With DFT-LDA, we obtain for the neutral P vacancy (site 2 of 3) in Ga3AlP3As [No. 160] (pure-element reservoirs, 32-atom supercell) (remark: doubtful: it includes the strain energy of another functional's geometry) a defect formation enthalpy ΔH_f of 3.25 eV.
Calculations on TlAlPAs(11-20) surface [No. 156] (4.1 Å thick) with GGA-PBEsol yield an ionization energy of 5.64 eV.
With DFT-LDA, we obtain for P substituting for S in cubic zinc monosulfide (1/16 substitution) (remark: doubtful) a substitution energy of 2.58 eV.
Calculations on layered hexagonal aluminium nitride(10-10) surface [No. 194] (8.6 Å thick) with GGA-PBEsol yield a surface energy γ of 1.99 J/m².
With HSE06@PBE, we obtain for α-gallium sesquioxide [No. 167] a calculated width of the largest electronic gap close to E_F of 4.407 eV and a calculated E_gap (HOMO-LUMO) of 4.407 eV. When it is measured, the band gap is 5.1 eV (α, corundum).
With GGA-PBEsol, we obtain for the (11-20) surface of SrZn2Sb2 [P-3m1] (9.0 Å film) an ionization energy of 3.78 eV.
Calculations on neutral Se on the S site (site 1 of 3) in Mo4Se5S3 [No. 1] (pure-element reservoirs, 24-atom supercell) with r2SCAN+D3(BJ) yield a defect formation enthalpy ΔH_f of 0.46 eV.
Calculations on the neutral Al vacancy (site 2 of 3) in gallium aluminum nitride (GaAlN2) [No. 156] (48-site supercell) with GGA-PBEsol (remark: doubtful: the moment doesn't fit the electron count, so bands are partly filled on this k-mesh) yield a calculated width of the largest electronic gap close to E_F of 1.456 eV and a calculated E_gap (HOMO-LUMO) of 0.000 eV.
With GGA-PBE, we obtain for Ga3AsSb2(11-20) surface [No. 156] (4.2 Å thick) an ionization energy of 4.82 eV.
Calculations on zinc-blende GaSb [F-43m] with vdW-DF-cx yield a volume of 29.5 Å³/atom.
Calculations on a neutral Mo-on-S antisite in WMoSSe3 [Pmn21] (24-atom cell, from the pure elements) with vdW-DF-cx (remark: doubtful: it includes the strain energy of another functional's geometry) yield a defect formation enthalpy ΔH_f of 5.85 eV.
With GGA-PBEsol, we obtain for the neutral Ge vacancy (site 1 of 3) in Ge3Si3N8 [No. 6] (28-site supercell) an average outward relaxation of the first-neighbor shell around the defect of -0.006 Å and a maximum atomic displacement in the host lattice of 0.264 Å.
With DFT-LDA, we obtain for the neutral Ni vacancy in CdI2-type nickel(IV) oxide (biaxial ε_∥ = -0.5% on (0001), 27 atoms/cell) a M_tot per cell of 4 Bohr magnetons and a max. atomic spin moment m_s of 0.595 Bohr magnetons.
With GGA-PBEsol, we obtain for In2Ga2AlAs4P [No. 8] an E_f of -0.28 eV/atom.
Calculations on cadmium aluminum chromium sulfide (Cd2Al3CrS8) [No. 166] with r²SCAN yield an a of 7.264 Å and a c lattice constant of 17.90 Å.
With r²SCAN, we obtain for cubic columbium carbide(001) surface (17.9 Å thick) a DOS within ~0.2 eV of E_F of 0.365 states/eV per atom.
Calculations on Si2Ge3C3 [R3m] with revPBE yield an E_mix (ref. Si5C3 and Ge5C3, both P-43m) of 36.30 meV per atom.
Calculations on In2TeS(100) surface [No. 31] (8.4 Å thick) with GGA-PBEsol yield a calculated bandgap of 0.74 eV.
With GGA-PBE, we obtain for α-ThSi2-type lanthanum disilicide [No. 141] a DOS within ~0.2 eV of E_F of 0.471 states/eV per atom.
Calculations on the neutral As vacancy (site 2 of 3) in In4GaP2As3 [No. 8] (30-site supercell) with GGA-PBE yield an average outward relaxation of the first-neighbor shell around the defect of -0.121 Å and a maximum atomic displacement in the host lattice of 0.847 Å.
With DFT-LDA, we obtain for the (100) surface of VIrO4 [Cmmm] (12.6 Å film) a mean NN distance of 1.879 Å, an extent of the slab's atomic coordinates along the surface normal of 12.23 Å and a minimum nearest-neighbour distance of 1.739 Å.
Calculations on a (11-20)-oriented surface of lithium zinc antimonide (LiZnSb) [No. 186] (8.7 Å thick) with GGA-PBEsol yield an ionization energy of 4.03 eV.
Calculations on A15 Nb3Ge [Pm-3n] with r²SCAN yield an a of 5.145 Å. Measurements on it find a = 5.13 Å (A15).
Calculations on ZrPbGeSiO8 [No. 82] with r²SCAN yield a volume of 10.6 Å³/atom.
With PET-OMAD-S (machine-learned potential), we obtain for Cd3Hg3S3Te2Se [No. 157] a G_VRH of 13.41 GPa, a Young's modulus E in the Hill approximation of 36.86 GPa, an ω_max(Γ) of the simulation cell of 260.1 cm-1, an E_mix (ref. CdHgSTe and CdHgSSe, both P3m1) of -0.239 meV per atom, a Poisson's ratio ν_H in the Hill approximation of 0.374 and an aggregate compressional wave velocity V_P of 3.174 km s⁻¹.
With GGA-PBE, we obtain for Tl2CO(11-20) surface [No. 156] (3.8 Å thick) an E_vac − E_CBM of 5.09 eV.
Calculations on the (010) surface of ZnSiS3 [Cc] (22.2 Å film) with GGA-PBEsol yield a mean NN distance of 2.128 Å, an extent of the slab's atomic coordinates along the surface normal of 20.81 Å and a minimum nearest-neighbour distance of 2.025 Å.
With MACE-MPA-0 (machine-learned potential), we obtain for scandium aluminum niobium oxide (ScAlNb2O8) [No. 21] a bulk elastic modulus of 148 GPa.
Calculations on a (100)-oriented surface of titanium niobium silicide (TiNbSi4) [No. 51] (5.4 Å thick) with r²SCAN yield a work function of 4.60 eV.
Calculations on Ta4InTe4Se4 [F-43m] with r²SCAN yield an E_f of -0.66 eV/atom.
Calculations on Fe2Co6PdPtNi6 [No. 121] with EAM (force field) yield a polycrystalline shear wave velocity of 2.447 km s⁻¹ and a Θ_D (elastic) of 362.8 K.
With r²SCAN, we obtain for a 2D slab of scandium iron chloride (ScFeCl6) (remark: doubtful: the cell and its end members may not have kept one structure) an alloy formation energy referenced to the corresponding ScCl3 and FeCl3 sheets of 8.544 meV per atom.